Simulation summary

compound, space group, functional, result
W2NbFeLi4O12, P1, DFT (r2SCAN), ρ_calc 5.97 g/cm3; decomposition energy ΔEd (compound minus competing phases) 32 meV atom⁻¹; atomisation energy per atom 5.76 eV/atom
SrBiZr7O16, P1, DFT (r2SCAN), ρ_calc 6.12 g/cm3; decomposition energy ΔEd (compound minus competing phases) 78 meV atom⁻¹; atomisation energy per atom 7.00 eV/atom
Y16Hf15ZrO56, R-3m, DFT (r2SCAN), ρ_calc 7.38 g/cm3; decomposition energy ΔEd (compound minus competing phases) 35 meV atom⁻¹; atomisation energy per atom 7.54 eV/atom
Cd7Hg8MgO16, C2/m, hybrid DFT (HSE06), ρ_calc 8.56 g/cm3; decomposition energy ΔEd (compound minus competing phases) 6 meV atom⁻¹
Li2ZnGeO4, Pc, DFT (r2SCAN), ρ_calc 4.14 g/cm3; decomposition energy ΔEd (compound minus competing phases) -30 meV atom⁻¹; atomisation energy per atom 4.50 eV/atom
SnNi2U2, P4/mbm, DFT (r2SCAN), ρ_calc 12.02 g/cm3; decomposition energy ΔEd (compound minus competing phases) 67 meV atom⁻¹; atomisation energy per atom 4.97 eV/atom; Fermi-level density of states 0.80 per eV per atom
BiYCaSe4, P2/m, r2SCAN+rVV10, ρ_calc 5.47 g/cm3; decomposition energy ΔEd (compound minus competing phases) 26 meV atom⁻¹; atomisation energy per atom 4.43 eV/atom
Mo15TiY16O48, P-1, r2SCAN+U, ρ_calc 6.19 g/cm3; decomposition energy ΔEd (compound minus competing phases) 9 meV atom⁻¹